Computed values

* bare Pt(111), Hf atom (bonded to 4 Cl, and to 2 Pt of the surface) of intact adsorbed HfCl4, coverage 0.94 per nm²: r2SCAN+rVV10 smallest bonded Hf–Cl distance 2.33 angstrom, longest Hf-Cl bond distance 2.51 angstrom, shortest adsorbate–surface Hf–Pt distance 2.52 angstrom, d_max(Hf–Pt) to the surface 2.95 angstrom, z coordinate relative to the highest non-hydrogen atom of the slab without adsorbate 2.4 angstrom